crystal & symmetry & system & functional & remark & result \\
\hline
titanium diselenide & R$\bar{3}$m & - & r2SCAN+rVV10 & - & compression modulus 34 GPa \\
MgSc$_{2}$WTe$_{6}$ & P1 & - & r2SCAN+rVV10 & - & theoretical density 6.03 g/cm3; energy above the lowest-energy combination of other phases 51 meV atom⁻¹; cohesion energy 4.28 eV/atom; D(E$_{F}$) 0.13 per eV per atom \\
Fe$_{20}$TiO$_{32}$ & R32 & - & r2SCAN+U & - & volume 11 A^3/atom \\
Ti$_{3}$Cu$_{3}$Sb$_{4}$ & P3m1 & - & r2SCAN+rVV10 & - & formation energy -0.3 eV/atom \\
BaVC & P4/nmm & - & r2SCAN & - & volume 23 A^3/atom \\
Mn$_{5}$AgGe$_{4}$ & P31m & - & r2SCAN & the magnetic order is undecided & magnetic moment 0.0 Bohr magnetons per atom \\
VRu3Rh2Ir2 & Fmmm & - & r2SCAN & - & formation energy -0.2 eV/atom \\
Li$_{2}$CoP$_{4}$O$_{12}$ & Pbcn & - & HSE06 & the magnetic order is undecided & magnetic moment 0.0 Bohr magnetons per atom \\
CrTeI & R3m & - & r2SCAN+rVV10 fit to orders & - & spin-wave bandwidth (total-energy mapping method) 133 meV; Curie-Weiss temperature from energy mapping 498 K; mean-field magnetic transition temperature from exchange constants fitted to the energies of spin configurations 498 K \\
Ge$_{2}$Te & P$\bar{3}$m1 & - & r2SCAN+rVV10 & - & formation energy 0.0 eV/atom \\
CuPt-ordered GaSb$_{0.5}$As$_{0.5}$ & R3m & (11$\bar{2}$0) facet & r2SCAN+rVV10 & - & E$_{surf}$ 0.7 J/m^2 \\
Li2Mn4GaGe & P4/mmm & - & r2SCAN & - & shear modulus 47 GPa; Young's modulus E 116 GPa \\
HfTaN$_{3}$ & Ibca & - & r2SCAN & - & volume 12 A^3/atom \\
CaTi$_{2}$O$_{4}$ & Pmmn & - & r2SCAN+U & - & shear modulus 65 GPa; Young's modulus E 165 GPa \\
Co$_{12}$Pd$_{4}$N$_{3}$ & I4/mmm & - & r2SCAN & - & calculated VBM–CBM gap 0.0 eV \\
CsBiMn$_{4}$Te$_{3}$ & Amm2 & - & r2SCAN+rVV10 & - & compression modulus 15 GPa \\
lithium nickel oxide & C2/m & - & r2SCAN+U & not an altermagnet & transport spin polarization for the optimal current direction 0.00 %; max. AM spin splitting 0.00 eV; average altermagnetic (AM) splitting of opposite-spin bands 0.000 eV \\
Ga$_{2}$MoO$_{6}$ & P2$_{1}$/c & - & r2SCAN & - & magnetic moment 0.0 Bohr magnetons per atom \\
Ti3CrC & P-4m2 & - & r2SCAN & - & maximum local magnetic moment 2.60 μB; μ_0M_s 0.00 T; absolute spin polarisation at the Fermi level 0.00 % \\
antimony arsenide & R$\bar{3}$m & - & r2SCAN & - & formation energy 0.0 eV/atom \\
Cu$_{3}$CdMnSbO$_{6}$ & C2 & - & r2SCAN+U & - & volume 13 A^3/atom \\
V$_{25}$O$_{32}$ & P1 & - & r2SCAN+U & - & theoretical density 4.98 g/cm3; energy above the lowest-energy combination of other phases 11 meV atom⁻¹ \\
L10 PtHg & - & (101) facet & r2SCAN & - & workfunction 4.9 eV \\
MgMoCo & Pnma & - & r2SCAN & - & volume 15 A^3/atom \\